Simulation summary

formula  space group  case  theory  enthalpy of formation [eV per atom]  observed
Ba<sub>5</sub>Bi<sub>2</sub>O<sub>2</sub>  #123  -  HSEsol  -1.8  -
AcMgPb  #139  -  DFT-r2SCAN  -0.6  -
NbB<sub>3</sub>  #15  -  DFT-r2SCAN  -0.5  -
ordered Sr<sub>0.5</sub>Ca<sub>0.5</sub>Zn  #26  -  r²SCAN+rVV10  -0.2  -
PdTeBr<sub>2</sub>  #2  -  HSE06+D3  -0.4  -
Ca<sub>2</sub>MnSnO<sub>6</sub>  #14  -  r²SCAN+U  -2.5  -
chalcopyrite lithium aluminum telluride  -  -  r²SCAN+rVV10  -0.8  -
Sr<sub>4</sub>Ti<sub>3</sub>O<sub>10</sub>  #139  -  DFT-HSE06  -3.2  -
BiAl(BO₃)₂  C2, monoclinic  -  DFT-r2SCAN  -2.5  -
FeCo<sub>4</sub>Ni<sub>7</sub>  #2  -  DFT-r2SCAN  0.0  -
Ni<sub>5</sub>VO<sub>4</sub>(BO<sub>3</sub>)<sub>2</sub>  #26  -  r²SCAN+U  -1.8  -
Sc2SiO5  P21/c  -  DFT-r2SCAN  -3.5  -
Fe<sub>19</sub>Si<sub>12</sub>O<sub>48</sub>  #2  -  r²SCAN+U  -2.3  -
Sr<sub>5</sub>Ti<sub>2</sub>N<sub>6</sub>  #15  -  r²SCAN+rVV10  -1.3  -
ordered CdGe<sub>0.5</sub>Si<sub>0.5</sub>As<sub>2</sub>  #82  -  DFT-r2SCAN  -0.2  -
Na<sub>3</sub>LaO<sub>3</sub>  #221  -  DFT-r2SCAN  -2.2  -
Pt<sub>4</sub>Ag  #166  -  optB86b-vdW  0.0  -
MgP4  P21/c  -  r²SCAN+rVV10  -0.4  -
dipotassium tellurate  #14  -  r²SCAN+rVV10  -1.6  -
Sc<sub>3</sub>ReO  #167  -  DFT-r2SCAN  -1.3  -
Zr<sub>2</sub>NiRu  #225  -  DFT-r2SCAN  -0.5  -
Mg<sub>6</sub>TiO<sub>8</sub>  #225  -  DFT-HSE06  -2.9  -
ordered CdSnAs<sub>1.5</sub>P<sub>0.5</sub>  #5  -  r²SCANh  -0.2  -
Sc<sub>3</sub>GaO<sub>6</sub>  #148  nonmagnetic calculation  DFT-r2SCAN  -3.4  -
CdBeGe<sub>2</sub>N<sub>4</sub>  #82  -  DFT-r2SCAN  -0.3  -
Ta6Fe7  R-3m  -  DFT-r2SCAN  -0.1  -
lithium orthothioborate  #62  -  HSE06+D3  -1.2  -
TaPd9Sn2  P4/mmm  -  DFT-r2SCAN  -0.5  -
2H-silicon carbide  #186  -  DFT-r2SCAN  -0.3  SiC (3C, F-43m): formation enthalpy = -62.7 kJ/mol (298 K)
chalcopyrite cadmium tin arsenide  #122  -  DFT-r2SCAN  -0.2  formation enthalpy = -0.157 eV/atom
Gd2ReO5  P4/n  -  DFT-r2SCAN  -3.0  -
Co<sub>19</sub>Si<sub>8</sub>B<sub>4</sub>  #5  -  DFT-r2SCAN  -0.3  -